Simulation summary

formula & symmetry & system & theory & remark & result \\
\hline
Ti4NbGa3 & I4/mmm & - & PBEsol & - & electronic DOS in a window of about ±0.4 eV centered on the Fermi energy 0.589 states/eV per atom \\
MgY3Pd4 & P4/mmm, No. 123 & neutral Pd-on-Mg antisite (Pd_Mg), 32 atoms per supercell & r2SCAN & - & average outward breathing displacement of the defect's nearest neighbours 0.091 Å; displacement d_max of the most displaced host atom 0.156 Å \\
Co5Ni2Al5 & C2 & neutral Co-on-Al antisite (next to 8 Al, 2 Co and 2 Ni), 36-atom cell, from the pure elements & HSE06 & doubtful: it includes the strain energy of another functional's geometry & energy of formation -1.02 eV \\
(010)-oriented Au2GaTe3 surface & Cc, No. 9 & slab thickness = 6.6 Å & HSE06 & - & electronic DOS in a window of about ±0.2 eV centered on the Fermi energy 0.352 states/eV per atom \\
Janus SnSSe & - & - & GLLB-SC & - & hole effective mass (harmonic mean over directions) 0.766 m_e \\
(001)-oriented rubidium permanganate surface & Pnma, No. 62 & slab thickness = 11.4 Å & PBEsol & - & electron affinity (EA) 5.30 eV \\
Pb2SnBr6 & R-3m, No. 166 & neutral Pb-on-Br antisite (Pb_Br) (site 2 of 3), 36 atoms per supercell & SCAN+rVV10 & - & total spin magnetic moment of the cell 2.998 μB; largest local spin magnetic moment μ_spin 0.616 μB \\
(100)-oriented Ca5S4Se surface & C2/m, No. 12 & slab thickness = 11.6 Å & MS1 & - & ionization energy 3.80 eV \\